{"compound": "a-InGaZnO4 cooled at a rate of 3 × 10¹² K/s", "system": "O atom (bonded to 2 In and 1 Ga; to 2 In, 1 Ga and 1 Zn without the defect; 3.25 Å from the defect) at interstitial H (charge -1; as a hydroxyl; nearest metals Ga at 2.4 Å, In at 2.7 Å, Ga at 2.7 Å, In at 2.9 Å and Ga at 3.2 Å)", "method": "LAK on r2SCAN geometries", "remark": "such values missed their lab check; a learned potential made the glass; it may ionize in a larger cell; metals trap two of the electrons, and in HSE06 such forms are almost never as stable as charge +1", "¹⁷O quadrupole coupling constant (C_Q) [MHz]": 4.26}